Simulation summary

With PBEsol, we obtain for tetragonal Cu₂ZnGeTe₄ (space group I-42m, tetragonal) a lowest optical phonon at the zone centre (negative if imaginary) of 51.36 cm⁻¹.